{"formula": "Sr2GaP2O8F2", "sg": "P21/c", "case": "-0.75% biaxial strain in the (001) plane", "xc": "r²SCAN", "lowest optical phonon at the zone centre (negative if imaginary) [cm⁻¹]": 60.42}
{"formula": "TaTi2Se6", "sg": "C2/m", "case": "on the lattice of TaSn2Se6", "xc": "PBEsol+DMFT", "largest lasting moment of a d shell in the paramagnet [μB]": 0.286, "largest instantaneous moment of a d shell [μB]": 1.483, "mass enhancement of the quasiparticles": 1.233}
{"formula": "CaAu2SiSe4", "sg": "I222", "xc": "optB88-vdW", "formation energy [eV/atom]": -0.6}
{"formula": "LaScGeN2O2", "sg": "P3m1", "xc": "rSCAN", "remark": "doubtful: it includes the strain energy of another functional's geometry", "formation energy [eV/atom]": -1.8}
{"formula": "Ba4NiP", "sg": "P2/m", "case": "on the lattice of Ba4PtP", "xc": "r²SCAN", "density of states within about 0.2 eV of the Fermi level [states/eV per atom]": 0.646}
{"formula": "NbMo5", "sg": "Cmmm", "xc": "HSE", "lowest optical phonon at the zone centre (negative if imaginary) [cm⁻¹]": 171.5}
{"formula": "Ti2Ge", "sg": "I4/mcm", "xc": "PET-OMat-S (machine-learned potential)", "elastic constant C44 [GPa]": 105.1, "Poisson's ratio (Hill average)": 0.232, "longitudinal speed of sound in a polycrystal [km/s]": 6.510, "transverse speed of sound in a polycrystal [km/s]": 3.848, "elastic Debye temperature [K]": 499.5}
{"formula": "MgCoPt2B", "sg": "P4/mmm", "case": "on the lattice of MgCoNi2B", "xc": "SCAN", "magnetic moment [μB/atom]": 0.2}
{"formula": "PdFeO2", "sg": "R-3m", "case": "on the lattice of PdCoO2", "xc": "r²SCAN", "mean distance to the nearest neighbour [Å]": 1.928, "mean distance from the Fe site to its 6 nearest neighbours [Å]": 1.921}
{"formula": "AuSb3O6", "sg": "P2/m", "xc": "SevenNet-l3i5+D3(BJ) (machine-learned potential)", "volume [Å³/atom]": 15}
{"formula": "CrPd3", "sg": "I4/mmm", "case": "-2.4% biaxial strain in the (001) plane, other dimensions held", "xc": "PBEsol+SOC", "magnetic moment [μB/atom]": 0.6}
{"formula": "PdNi2Ag2In", "sg": "P3m1", "xc": "GGA-PBEsol", "volume [Å³/atom]": 15}
{"formula": "BeTl2GeTe4", "sg": "I-42m", "case": "I-42m order with 33% unlike pairs", "xc": "DFT-LDA", "density of states within about 0.4 eV of the Fermi level [states/eV per atom]": 0.327}
{"formula": "Co2Ag3Ru3", "sg": "Amm2", "xc": "MACE-MPA-0 (machine-learned potential)", "remark": "doubtful: it relaxed to a cell whose proportions differ from the given one's by over 8%", "shear modulus (Hill average) [GPa]": 47.03, "Young's modulus (Hill average) [GPa]": 127.9, "Poisson's ratio (Hill average)": 0.360, "longitudinal speed of sound in a polycrystal [km/s]": 4.496, "transverse speed of sound in a polycrystal [km/s]": 2.102, "elastic Debye temperature [K]": 288.8}
{"formula": "Hf4GaO8", "sg": "F-43m", "xc": "TPSS", "remark": "doubtful: it includes the strain energy of another functional's geometry", "formation energy [eV/atom]": -2.9}
{"formula": "CdGaSbS", "sg": "R3m", "case": "+1.5% biaxial strain in the (11-20) plane", "xc": "OFR2", "remark": "doubtful: the gap is so narrow that the bands may be crossed or inverted", "calculated band gap [eV]": 0.1}
{"formula": "ordered CdMnS0.5Se1.5", "sg": "P1", "case": "+2.4% uniaxial strain along [001], other dimensions held", "xc": "TPSS", "magnetic moment [μB/atom]": 0.0}
{"formula": "Nb6MoMn", "sg": "Pmmm", "xc": "GGA-PBEsol", "volume [Å³/atom]": 16}
{"formula": "Fe3CuSi4", "sg": "R3", "xc": "GGA-PBEsol", "calculated band gap [eV]": 0.0}
{"formula": "IrGe", "sg": "C2/m", "xc": "GGA-PBEsol", "bulk modulus [GPa]": 204}
{"formula": "CrVNbN3", "sg": "I4mm", "xc": "r²SCAN", "calculated band gap [eV]": 0.0}
{"formula": "Sr3Fe2SnS9", "sg": "P-3m1", "xc": "GGA-PBEsol", "formation energy [eV/atom]": -0.9}
{"formula": "elpasolite-type Cs2KAgF6", "xc": "GGA-PBEsol", "formation energy [eV/atom]": -2.1}
{"formula": "Sb4SSe5", "sg": "C2/m", "xc": "GGA-PBEsol", "volume [Å³/atom]": 27}
{"formula": "In4BAs3Sb2", "sg": "Cm", "xc": "HSE", "calculated smallest direct gap [eV]": 0.231}
{"formula": "ZrTa3C3Si", "sg": "R3m", "xc": "DFT-LDA", "remark": "doubtful: it includes the strain energy of another functional's geometry", "formation energy [eV/atom]": -0.7}
{"formula": "InGaMgO4", "sg": "R3m", "xc": "GGA-PBEsol", "lattice constant a [Å]": 3.345, "lattice constant c [Å]": 25.30, "density [g/cm³]": 5.542, "mean distance to the nearest neighbour [Å]": 1.988}
{"formula": "LaNiAl", "sg": "P-62m", "case": "+2.4% biaxial strain in the (0001) plane", "xc": "PET-OMAD-S (machine-learned potential)", "energy relative to the unstrained cell [meV/atom]": 4.054, "mean in-plane stress, positive in tension [GPa]": 0.493}
{"formula": "BeZrIrAl", "sg": "F-43m", "xc": "WC", "Poisson's ratio (Hill average)": 0.356, "longitudinal speed of sound in a polycrystal [km/s]": 5.253, "transverse speed of sound in a polycrystal [km/s]": 2.482, "elastic Debye temperature [K]": 339.0}
{"formula": "PbRuO3", "sg": "Pnma", "xc": "HSE", "magnetic moment [μB/atom]": 0.4}
{"formula": "Si4H8N2S2", "sg": "C2/c", "xc": "r2SCAN+rVV10", "density [g/cm³]": 1.603, "mean distance to the nearest neighbour [Å]": 1.563, "lattice constant a [Å]": 14.90, "lattice constant b [Å]": 4.749, "lattice constant c [Å]": 12.73, "β of the conventional cell [°]": 102.0}
{"formula": "C6H2B2Cl2O4", "sg": "P-1", "xc": "r²SCAN", "remark": "doubtful", "electron effective mass [m_e]": 2.50}